Calculated properties

Formula & Space group & Case & Functional & Remark & Result \\
\hline
indium phosphide & - & C-for-P substitution complexed with a Cd-for-In substitution (C_P–Cd_In), charge -1, spin 1/2, about C3v symmetry, nucleus: P with 3 In at 2.53 to 2.55 Å and 1 Cd at 2.56 Å, 4.3 Å from the atom with the most spin, mean of 3 alike & DD-PBE0 on HSE06 geometries & the isotropic part lacks core polarization & isotropic ³¹P hyperfine coupling constant 7.91 MHz; anisotropic part of the ³¹P hyperfine tensor, (A∥ − a_iso)/2 9.79 MHz \\
the reaction Mo(NH3)I2* → MoI2* + NH3* on Mo/N-terminated β-Mo2N(001) & - & - & rev-vdW-DF2 & the barrier may be far too high, as the path may not begin at the reactant's lowest pose & stretched Mo-N bond length in the TS geometry (bond breaking) 2.51 Å; rigid-slab imaginary frequency at the first-order saddle point, given as a positive number 124 cm⁻¹; net adsorbate charge at the transition state from Bader analysis -0.41 e; E_ZPE(TS) − E_ZPE(IS) -0.05 eV \\
hafnium nitride & No. 225 & I bound to the N vacancy, I next to 6 Hf and 12 N, including the vacancy's formation, I taken from I2 gas, removed N referred to the pure element & PBEsol on rescaled r2SCAN geometries & not checked against measurements; the small cell strains the trapped impurity, raising its energy & heat of solution without zero-point correction 11.10 eV; impurity solution energy after r2SCAN zero-point correction 11.14 eV \\
solution-phase reaction [TeO(OH)5]⁻ + C4H6O6 ⇌ [Te(C4H3O6)(OH)4]⁻ + 2 H2O in water & - & ligand, in any protonation state: L-tartrate & ωB97M-V/SMD//B3LYP-D4 with no outer waters & not checked against measurements, and ωB97M-V/SMD's mean absolute error on binding constants is 9.3 log units & log K_eq at 25 °C 8.7; standard Gibbs free energy of reaction at 25 °C -49.9 kJ mol⁻¹ \\
hydroxylated α-cristobalite SiO2(101) (single silanols, 4.9 OH/nm²) & - & reaction O-Zr(NEtMe)3* + OH → O-Zr(NEtMe)2(NMeCHMe)* + H2O (hydrogen abstraction by a radical; following O-H* + Zr(NEtMe)4 → O-Zr(NEtMe)3* + HNEtMe; the grafted Zr is bonded to one O and one OH of the surface), 1.63 nm² cell & rev-vdW-DF2//r2SCAN+rVV10 & not checked against measurements & E(separated products) − E(separated reactants) -1.55 eV \\
a-GaZnO (Ga:Zn = 1:1) & - & Zn atom (bonded to 6 O at 1.92 to 2.48 Å), defect-free, quenched sample 5 & r2SCAN meta-GGA & such values missed their lab check; a learned potential made the glass & ⁶⁷Zn quadrupolar coupling constant C_Q -28.1 MHz; quadrupolar asymmetry parameter η_Q 0.27 \\
gallium arsenide & - & As antisite on the Ga site complexed with a Ga antisite on the As site (As_Ga–Ga_As), charge +1, spin 1/2, about Cs symmetry, nucleus: As with 4 Ga at 2.45 to 2.46 Å, 8.0 Å from the atom with the most spin, mean of 2 alike & DD-PBE0 on HSE06 geometries & probably depends on the cell's size; sensitive to the k-mesh; the isotropic part lacks core polarization & Fermi contact hyperfine constant of ⁷⁵As 5.94 MHz; ⁷⁵As anisotropic HFCC (A∥ − A_iso)/2 9.55 MHz \\
bare Pt(111) & - & surface Pt atom (bonded to 9 Pt, and to C of the adsorbate; 0.1 Å above the adsorbate-free surface's top heavy atom; one of 3 alike) beside the adsorbed product of the step CCTBA → CO* + C11H10Co2O5* (CCTBA dissociates at its Co-C bond), coverage 0.94 per nm² & PBEsol ΔSCF on r2SCAN+rVV10 geometries & its lab check passed, but had no case like this; the program warned about the relaxation's electronic state; the product may have lower forms & Pt 4f7/2 binding energy (referenced to the Fermi level, calibrated to one measured line) 71.17 eV; Pt 4f7/2 core-level shift with respect to the substrate line 0.10 eV \\
gas-phase reaction Co(OAc)3 → Co(OAc)2 + OAc & - & - & a collision-limit estimate on ωB97M-V//PBE0-D3(BJ) & not checked against measurements & log10 of the upper limit to the high-pressure-limit rate constant (s⁻¹) at 300 °C 1.6 \\
Ta at the Σ5(001) twist GB in fcc Cu & - & substituting for Cu, 3.13 solute atoms per nm² & r2SCAN + Landauer transport & this method missed its lab check on pure metals' clean boundaries; may not be converged & additional specific resistance due to the solute 0.868 fΩ m²; AR 1.03 fΩ m²; mean electron reflectivity 53.2 %; G/A (Landauer) 0.5181 ×10¹⁵ S/m² \\
N2H4* dissociation to NH2NH* + H* on N(CH3)2/Mo(110) with 4.5 N(CH3)2 species/nm² & - & 1.12 nm² cell & RPBE//rev-vdW-DF2 & the layer rearranges into a higher form than its reference, and a lower one may exist & reverse E_a relative to isolated adsorbed products 2.11 eV; change in transition-state energy from the clean surface, with both energies relative to the gas 1.32 eV \\
first intermediate in the aqueous cleavage of the Si-Si bond of SiF-Si at a corner of a ten-atom cage cut from silicon and capped with H, as on a (111) face (a cluster model of silicon) by water (helped by NH3) & - & 3 further explicit waters, etchant at 1 mol/L, associative path; at this point: adduct & B3LYP-D4/C-PCM & - & Si–Si_LG distance (LG: leaving group) 2.361 Å; interatomic distance between Si and O in the new bond 1.704 Å; new bond–leaving group bond angle 118 deg \\
C-substituted AlSb (F-43m, 1.56% C occupancy on the Al site, 2.7×10²⁰ cm⁻³) & - & periodic array of neutral dopants, at the undoped r2SCAN+rVV10 lattice, no spin-orbit coupling & TASK on r2SCAN geometries & not checked against measurements & valence-band shift ΔE_v relative to the undoped crystal, aligned at the host cores 0.009 eV; remaining spectral weight at the top of the valence band 99 %; proportion of the VBM wavefunction residing on C 0.3 %; valence band edge spin splitting (minority minus majority) 0.008 eV; energy shift of the bottom of the conduction band on doping, with the cores of the host atoms lined up -0.036 eV; band-unfolding weight of the CBM state 67 % \\
HfB2 & P6/mmm & Cl trapped at a vacancy of Hf, Cl next to 4 B and 2 Hf, including the vacancy's formation, Cl taken from Cl2 gas, removed Hf referred to the pure element & PBEsol on rescaled r2SCAN geometries & not checked against measurements & heat of solution without zero-point correction 9.12 eV; impurity solution energy after r2SCAN zero-point correction 9.15 eV \\
free-standing graphene membrane with a 21.8° 5-7 tilt grain boundary and one Se atom & - & - & rev-vdW-DF2 on r2SCAN+rVV10 geometries & r2SCAN+rVV10 missed the one such barrier measured; bonds of the sheet break open; the atom probably desorbs more easily than it passes; partly strain, at r2SCAN+rVV10's lattice constant & permeation barrier across the sheet relative to the landing site 6.65 eV \\
first transition state for Si-N bond breaking in silicon nitride wet etching (cluster model Si(NHSiH3)2(NH2)-NH2, aqueous, H2O attack assisted by NH3) & - & 3 further explicit waters, etchant at 1 mol/L, associative path; at this point: Si-O forms and H transfer & B3LYP-D4/C-PCM & - & Si–N distance to the leaving group 1.822 Å; magnitude of the imaginary frequency ν‡ 663 cm⁻¹; Si···O distance for the bond being formed 2.013 Å; entering group–reaction centre–leaving group angle 175 deg \\
amorphous InGaZnO_x (In/Ga/Zn molar ratio 1/2/1) & - & Ga atom (bonded to 5 O; 3.83 Å from the defect) at an O vacancy (charge +2; the missing O was bonded to 2 In, 1 Ga and 1 Zn; nearest metals Ga at 2.1 Å, In at 2.3 Å, Zn at 2.6 Å, In at 3.1 Å and Zn at 3.3 Å) & LAK on r2SCAN geometries & such values missed their lab check; a learned potential made the glass & ⁷¹Ga QCC (C_Q) 11.2 MHz \\
amorphous InGaZnO_x (In/Ga/Zn molar ratio 3/1/2) & - & In atom (bonded to 6 O; 3.92 Å from the defect) (the lower in coupling of 2 such) at interstitial H (charge -1; as H on metal; nearest metals Zn at 1.7 Å, In at 1.9 Å, In at 2.2 Å, In at 2.8 Å and In at 3.2 Å) & HSE06 on r2SCAN geometries & such values missed their lab check, which had only other elements; a learned potential made the glass; usually not the lowest form at this charge & ¹¹⁵In quadrupolar coupling constant C_Q -311 MHz \\
unfunctionalized (0001) face of hexagonal La2O3 & - & F atom (bonded to 3 La of the surface; F-surface La 2.46 to 2.59 Å) of reacted XeF2 (split into Xe (on La) and 2 × F (on La)), coverage 0.83 per nm² & r2SCAN ΔSCF on r2SCAN+rVV10 geometries & not checked against measurements; other products may be lower & F 1s binding-energy shift excluding final-state relaxation, relative to F bound to Xe in gaseous XeF2 -1.22 eV \\
a-GaZnO (Ga:Zn = 5:1) & - & O atom (bonded to 3 Ga; 3.79 Å from the defect) at interstitial H (charge -1; as a hydroxyl; nearest metals Ga at 2.3 Å, Zn at 2.4 Å, Ga at 2.6 Å, Ga at 3.1 Å and Zn at 3.2 Å) & LAK on r2SCAN geometries & such values missed their lab check; a learned potential made the glass; metals trap two of the electrons & ¹⁷O C_Q 6.23 MHz \\
bare Rh(111) & - & ordered monolayer of the alcohol C8H18O (R-OH → RO* + ½ H2, R = octyl), 5.36 molecules per nm², 1 per cell & r2SCAN+rVV10 on rev-vdW-DF2 geometries & not checked against measurements & energy of reaction per attached molecule starting from the unfunctionalised substrate and the gas (negative if downhill) -0.90 eV; substrate work function before coating 5.25 eV \\
Ni substituting for Si at the coincidence interface of tetragonal MoSi2(110) with Ti-terminated TiN(111) & - & one solute atom per 0.71 nm², matched at 4:9 surface cells, rotated by 0.1°, TiN strained by 0.9% and 0.6% & r2SCAN meta-GGA & not checked against measurements; an idealized interface, with no sites tried inside the TiN; the conductor would break within itself first & free-surface segregation energy from a substitutional site in bulk MoSi2 (negative if bound), solute on the MoSi2 fracture surface -1.37 eV \\
pre-reaction complex for the gas-phase abstraction reaction Zn(C2H5)2 + NH2 → Zn(CH3CH)(C2H5) + NH3 & - & doublet & PW6B95-D3(BJ)//ωB97X-D3(BJ) & not checked against measurements & relative enthalpy ΔH at 298 K (isolated reactants taken as zero) -96.3 kJ mol⁻¹ \\
Si–Si bond breaking by F⁻ attack on Si(OH)3-SiF3 in water (cluster model for Si) & - & 3 further explicit waters, etchant at 1 mol/L, associative path & ωB97M-V/C-PCM//B3LYP-D4 & this method missed its lab check; the change with temperature is unreliable & log10 of the per-bond transition state theory rate in s⁻¹ at 80 °C in 1 M etchant 8.6 \\